Computed values

## t-ZrO2
r2SCAN+rVV10 results
remark: doubtful: it includes the strain energy of another functional's geometry
formation energy per atom: -3.84 eV atom⁻¹
lab value: ZrO2 (monoclinic, P21/c): formation enthalpy = -1080 kJ/mol (298 K)

## MoSSe (space group P-6m2, #187), ordered P-6m2 structure with 5% unlike-atom pairs
PBE+D3(BJ) results
formation energy per atom: -0.83 eV atom⁻¹

## Pb2ZrNbO6 (space group P4/mmm)
PBEsol results
formation energy per atom: -2.27 eV atom⁻¹

## In4C2Ge (space group R3m)
rev-vdW-DF2 results
formation energy per atom: 0.80 eV atom⁻¹

## MgCdZnTe3 (space group P3m1)
PBE+D3 results
formation energy per atom: -0.54 eV atom⁻¹

## PdPt3Ge2Si2 (space group Pm, #6)
r2SCAN+rVV10 results
remark: doubtful: it includes the strain energy of another functional's geometry
formation energy per atom: -0.55 eV atom⁻¹

## GeSSe (space group P3m1, #156)
rev-vdW-DF2 results
formation energy per atom: -0.23 eV atom⁻¹

## Zn3SeTe2 (space group P3m1, #156)
PBEsol results
formation energy per atom: -0.46 eV atom⁻¹

## NiCu8Sb3 (space group I-4m2)
r2SCAN results
remark: doubtful: it includes the strain energy of another functional's geometry
formation energy per atom: 0.10 eV atom⁻¹

## Cd4Ni4Eu (space group P63/mmc, #194)
PBE+U results
formation energy per atom: 0.03 eV atom⁻¹

## Ag4NCl (space group P-6m2, #187)
vdW-DF results
remark: doubtful: it includes the strain energy of another functional's geometry
formation energy per atom: 0.56 eV atom⁻¹

## ZnSiO3 (space group R32, #155)
PBE results
formation energy per atom: -2.02 eV atom⁻¹
lab value: ZnSiO3 (phase not stated): formation enthalpy = -1262 kJ/mol

## WAlCN (space group P3m1, #156)
PBEsol results
formation energy per atom: -0.27 eV atom⁻¹

## TaTiSeTe3 (space group P3m1, #156)
rev-vdW-DF2 results
formation energy per atom: -0.57 eV atom⁻¹

## TaNb (space group P21/m)
PBEsol results
formation energy per atom: 0.00 eV atom⁻¹

## CdPb3Te4 (space group R-3m, #166)
PET-OMat-S (machine-learned potential) results
formation energy per atom: -0.38 eV atom⁻¹

## LaLiCs2Cl6 (space group P4/mmm, #123)
PBE+D3 results
remark: doubtful: it includes the strain energy of another functional's geometry
formation energy per atom: -2.27 eV atom⁻¹

## GaCsSeTe (space group Fmmm, #69)
PBEsol results
formation energy per atom: -0.88 eV atom⁻¹

## Al2AsSb (space group P-4m2)
PBEsol results
formation energy per atom: -0.26 eV atom⁻¹

## Si2GeSn (space group P3m1, #156)
PBE results
remark: doubtful: it includes the strain energy of another functional's geometry
formation energy per atom: 0.15 eV atom⁻¹

## HfSi (space group P63/mmc), started as NiAs type
PET-MAD-S 1.6 (machine-learned potential) results
remark: doubtful: it relaxed to a cell whose proportions differ from the given one's by over 8%
formation energy per atom: -0.49 eV atom⁻¹
lab value: HfSi (Pnma): formation enthalpy = -142 kJ/mol (298 K)

## MgLu2S4 (space group Fd-3m)
PBEsol results
formation energy per atom: -1.90 eV atom⁻¹

## Na2PF (space group P3, #143)
AM05 results
remark: doubtful: it includes the strain energy of another functional's geometry
formation energy per atom: -1.23 eV atom⁻¹

## MgCd3Se4 (space group R-3m, #166)
PET-OMat-S (machine-learned potential) results
formation energy per atom: -0.66 eV atom⁻¹